Q: What does r²SCAN, averaged at 300 K give for monoclinic Sn4TeSe3 (Pm, #6)?
A: The mean hole mass is 0.38 mₑ.

Q: What does r2SCAN give for tetragonal RhAuZn2 (P4/mmm, #123)?
A: The volume is 14.4 Å³/atom.

Task: estimate the Slack's formula on r²SCAN+rVV10's elastic constants result for orthorhombic Tl2Cu2HfTe4 (C222, #21).
Answer: lattice thermal conductivity at 300 K by Slack's formula 0.8 W/(m K)

Task: estimate the r2SCAN result for anti-Ruddlesden-Popper Sr4Sb2O (I4/mmm).
Answer: net magnetic moment 0.00 μB/atom

Task: estimate the r²SCAN+rVV10 result for tetragonal Rb2CrCl6 (I4/mmm, #139).
Answer: volume 25.8 Å³/atom

Task: estimate the HSE06 result for orthorhombic LaCuGeTe2Se (Cmcm, #63).
Answer: computed band gap 0.94 eV

Task: estimate the r²SCAN+rVV10 result for orthorhombic SrHfSeS2 (Pnma, #62).
Answer: density 5.76 g/cm³ and cohesive energy 5.54 eV/atom

Q: What does HSE06 give for RbAs4O6Br (P6/mmm)?
A: The computed least direct gap is 4.61 eV.

Task: estimate the r²SCAN+rVV10 result for monoclinic YBrCl4 (P2_1, #4) (no spin).
Answer: density 3.36 g/cm³ and cohesive energy 3.68 eV/atom

Task: estimate the r2SCAN result for tetragonal Th2Pd (I4/mcm, #140).
Answer: formation energy -0.51 eV/atom

Task: estimate the r2SCAN result for orthorhombic SrRuH8 (Ccce, #68).
Answer: volume 9.3 Å³/atom

Q: What does isotropic Eliashberg theory in PBEsol give for Ni2CuCdN (P4/mmm)?
A: The superconducting temperature by isotropic Eliashberg theory is 0.0 K.

Task: estimate the G₀W₀@r²SCAN (with r²SCAN's spin-orbit coupling added) result for orthorhombic Cs2BiH (Pnma, #62).
Answer: computed least direct gap by G0W0 with spin-orbit coupling 1.66 eV and computed excess of the least direct gap over the band gap by G0W0 with spin-orbit coupling 0.00 eV

Task: estimate the r2SCAN result for orthorhombic LuReSi (Pnma, #62).
Answer: width of the hyperbolic range of photon energy 0.00 eV, chroma C* 3, lightness L* 76, redness a* -2, yellowness b* 2 and least plasma energy over polarisations 2.26 eV

Q: What does r2SCAN give for rhombohedral SrPbS2 (R-3m, #166)?
A: The density is 5.46 g/cm³, the energy above competing phases is 24 meV/atom and the cohesive energy is 4.18 eV/atom.

Task: estimate the r²SCAN+rVV10, averaged at 300 K result for monoclinic Cs2Sn2O3 (P2_1, #4).
Answer: mean hole mass 1.62 mₑ